DFT results

rhombohedral magnesium germanium nitride (#160) | r2SCAN | mean electron mass 0.16 electron masses
NaAlSiO4 (I-4) | vdW-DF-cx | mean electron mass 0.47 electron masses
orthorhombic CdMg2SeTe2 (#21) | vdW-DF | mean electron mass 0.10 electron masses
monoclinic HfZrPt2S6Se2 (#8) | rVV10 (remark: doubtful) | mean electron mass 0.60 electron masses
CaZn2Se3 (P3m1) | PBEsol | mean electron mass 0.13 electron masses
orthorhombic ScWN3 (#40) | r2SCAN | mean electron mass 0.97 electron masses
trigonal PbSi5C6 (#157) | mBEEF | mean electron mass 0.76 electron masses
orthorhombic In3AlSb3As (#25) | r2SCAN (remark: doubtful: the gap is so narrow that the bands may be inverted) | mean electron mass 0.03 electron masses
orthorhombic Mg2Cd3S2Te3 (#44) | PBEsol | mean electron mass 0.12 electron masses
monoclinic YInSe3 (#11) | rev-vdW-DF2 | mean electron mass 0.21 electron masses
Mg2Si2AsP3 (C2) | PBEsol | mean electron mass 0.34 electron masses
trigonal RbCdInCl6 (#149) | HLE17 | mean electron mass 1.20 electron masses
K3TaSeTe3 (R3m) | AM05 | mean electron mass 0.98 electron masses
LiNaAlGaS4 (I-4) | r2SCAN | mean electron mass 0.39 electron masses
triclinic strontium hafnium selenide (#2) | r2SCAN | mean electron mass 0.42 electron masses
monoclinic MgZnCd5O7 (#8) | r²SCAN+D4 | mean electron mass 0.12 electron masses
CuNbF6 (Fm-3m) | r2SCAN (remark: doubtful) | mean electron mass 3.81 electron masses
monoclinic Ga2Al2BiSb3 (#5) | r2SCAN | mean electron mass 0.04 electron masses
orthorhombic Tl2GeClBr3 (#71) | AM05 | mean electron mass 0.16 electron masses
tetragonal lutetium tantalate (#88) | LDA (remark: doubtful) | mean electron mass 2.12 electron masses
CuCdAlS3 (Cm) | r²SCAN-L | mean electron mass 0.20 electron masses
Sr2Sc2O5 (P4/mmm) | BLYP | mean electron mass 0.79 electron masses
monoclinic LaSc2In3Te6 (#8) | HSE06 (remark: doubtful) | mean electron mass 0.43 electron masses
cubic Ba3GeO5 (#215) | HSE06 | mean electron mass 0.40 electron masses